compound; system; functional; remark; thermochemical threshold energy at 0 K [eV]
Cu(N2) + Cl⁺ + 2e⁻ channel in the electron ionization of gas-phase CuCl(N2); -; ωB97M-V//ωB97X-D3(BJ); "not checked against measurements; a ligand is only loosely held, with no true bond"; 17.73
the gas-phase dissociative ionization e⁻ + BMe2(NMe2) → BMe2 + NMe2⁺ + 2 e⁻; -; r2SCAN-D4//ωB97X-D3(BJ); "not checked against measurements; a ground state's spin is unsure; the ion is taken intact, though it has a lower isomer"; 13.49
reaction AlCl(OH)(g) + e⁻ → AlCl⁺(g) + OH(g) + 2e⁻; -; CCSD(T)//ωB97X-D3(BJ); not checked against measurements; 12.65
gas-phase dissociative electron attachment e⁻ + Si(iPr)Cl2 → SiCl2⁻ + iPr; -; PBE0-D3(BJ)//ωB97X-D3(BJ); not checked against measurements; 0.54
the gas-phase dissociative electron attachment e⁻ + ScCl2(SMe) → ScCl(SMe)⁻ + Cl; -; PBE0-D3(BJ)//ωB97X-D3(BJ); not checked against measurements; 4.05
gas-phase DEA channel Zn(SiCl3)Cl + e⁻ → ZnCl⁻ + SiCl3; -; B2GP-PLYP-D3(BJ)//ωB97X-D3(BJ); not checked against measurements; 0.93
Cl atom elimination from NbFCl2 upon gas-phase electron capture to leave the NbFCl⁻ anion; -; PBE0-D3(BJ)//ωB97X-D3(BJ); "not checked against measurements; a ground state's spin is unsure"; 3.47
the gas-phase dissociative ionization e⁻ + SiHClBr → SiClBr⁺ + H + 2 e⁻; -; B2GP-PLYP-D3(BJ)//ωB97X-D3(BJ); not checked against measurements; 11.31
gas-phase dissociative electron attachment e⁻ + GaHEt2 → GaHEt⁻ + C2H5; -; PBE0-D3(BJ)//ωB97X-D3(BJ); not checked against measurements; 1.87
F atom elimination from SiHFI2 upon gas-phase electron capture to leave the SiHI2⁻ anion; -; CCSD(T)//ωB97X-D3(BJ); not checked against measurements; 3.53
gas-phase dissociative ionization e⁻ + Mo(NtBu)Cl2 → MoCl2 + NtBu⁺ (rearranged) + 2 e⁻; -; r2SCAN-D4//ωB97X-D3(BJ); not checked against measurements; 10.76
reaction S(O)H(g) + e⁻ → SO(g) + H⁻(g); -; PBE0-D3(BJ)//ωB97X-D3(BJ); not checked against measurements; 1.85
gas-phase dissociative ionization e⁻ + WO2(NMe2)2 → WO(NMe2)2⁺ + O + 2 e⁻; -; r2SCAN-D4//ωB97X-D3(BJ); not checked against measurements; 13.56
gas-phase dissociative ionization e⁻ + SiI(OMe)2 → SiI(OMe)⁺ + OCH3 + 2 e⁻; -; CCSD(T)//ωB97X-D3(BJ); not checked against measurements; 11.65
gas-phase dissociative ionization e⁻ + SiH3(iPr-amd) → SiH3 + iPr-amd⁺ (rearranged) + 2 e⁻; iPr-amd: N,N'-diisopropylacetamidinato; ωB97M-V//ωB97X-D3(BJ); not checked against measurements; 9.44
MoCl3 + S⁺ + 2e⁻ channel in the electron ionization of gas-phase MoSCl3; -; CCSD(T)//ωB97X-D3(BJ); "not checked against measurements; some of this molecule's thresholds have a large triples correction"; 14.36